First-principles data

1. Cu4Zn2Si2Se5S3 (space group P1), +6.75% shear strain between [001] and [100]: SG4 energy relative to the unstrained cell 7.163 meV/atom, shear stress 1.737 GPa
2. In2GaB6 (space group R-3m): DFT (r2SCAN) (remark: doubtful) lowest optical phonon at the zone centre (negative if imaginary) -64.47 cm⁻¹
3. TeN2 (space group Fd-3m, No. 227): DFT (r2SCAN) density 3.324 g/cm³, mean distance to the nearest neighbour 1.848 Å, mean distance from the Te site to its 4 nearest neighbours 1.848 Å
4. ordered ZrTa0.5Nb2.5O6 (space group P1, No. 1): hybrid DFT (HSE06) energy of formation -2.78 eV per atom
5. KZn2AlO4 (potassium zinc aluminum oxide) (space group I-42m, No. 121): DFT (PBEsol) elastic constant C33 92.29 GPa, elastic constant C44 54.77 GPa, Poisson's ratio (Hill average) 0.326, longitudinal speed of sound in a polycrystal 6.112 km/s, transverse speed of sound in a polycrystal 3.106 km/s, elastic Debye temperature 448.4 K
6. ordered Mg0.25Zn0.25Hg0.5Se0.25Te0.75 (space group Pmm2, No. 25): DFT (PBEsol) energy of formation -0.38 eV per atom
7. Li2GeSe2Te (space group Imm2, No. 44), +3% (001) biaxial strain: AM05 energy relative to the unstrained cell 5.245 meV/atom, mean in-plane stress, positive in tension 1.099 GPa
8. TaNbSb2O10 (space group Amm2): r2SCAN+D3(BJ) hole mass (harmonic mean over directions) 4.623 m_e
9. CdMg2O3 (cadmium magnesium oxide) (space group P3m1, No. 156): hybrid DFT (HSE06) theoretical band gap 2.48 eV
10. lithium aluminum disulfide (space group P-3m1, No. 164): DFT (PBEsol) (remark: without LO-TO splitting) top optical phonon 493 cm⁻¹
11. VMoN2 (vanadium molybdenum nitride) (space group Pnnm, No. 58): PET-MAD-S 1.6 (machine-learned potential) shear modulus (Hill average) 193.8 GPa, Young's modulus (Hill average) 476.6 GPa, Poisson's ratio (Hill average) 0.230, longitudinal speed of sound in a polycrystal 8.452 km/s, transverse speed of sound in a polycrystal 5.006 km/s, elastic Debye temperature 782.5 K
12. Ni3Ge (space group P63/mmc): DFT (r2SCAN) lowest optical phonon at the zone centre (negative if imaginary) 47.30 cm⁻¹